First-principles data

BEEF-vdW on rev-vdW-DF2 geometries gives an ordered monolayer of the alcohol C12H26O (R-OH → RO* + ½ H2, R = dodecyl) on adsorbate-free RuAl(110) (5.32 molecules per nm², 2 per cell) (remark: this kind of calculation missed its lab check; r2SCAN+rVV10's magnetism here may be an artefact; such changes were mostly too negative) a work function shift relative to the uncoated surface of -2.09 eV.